Q: What does MS2 give for Hf2ZrGeO8 (C2/m, No. 12) (remark: doubtful: it includes the strain energy of another functional's geometry)?
A: The formation energy is -3.15 eV per atom.

Q: What does MACE-MPA-0 (machine-learned potential) give for ordered Pb2SnSe0.5Te2.5 (P3m1, No. 156)?
A: The formation energy is -0.41 eV per atom.

Task: estimate the PBEsol result for HfPdAg (I4mm, No. 107).
Answer: formation energy -0.51 eV per atom

Q: What does SCAN+rVV10 give for Ag2Sn3PbAs6 (P1, No. 1) (remark: doubtful: it includes the strain energy of another functional's geometry)?
A: The formation energy is 0.05 eV per atom.

Task: estimate the LDA result for PbCdTe2 (P3m1, No. 156) (remark: doubtful: it includes the strain energy of another functional's geometry).
Answer: formation energy -0.16 eV per atom

Q: What does MS0 give for BiTaSe4 (C2/m, No. 12) (remark: doubtful: it includes the strain energy of another functional's geometry)?
A: The formation energy is -0.45 eV per atom.

Task: estimate the PBEsol result for PdNi6Ge4 (P3m1).
Answer: formation energy -0.27 eV per atom

Task: estimate the LDA result for MgAu2F8 (I422, No. 97).
Answer: formation energy -1.83 eV per atom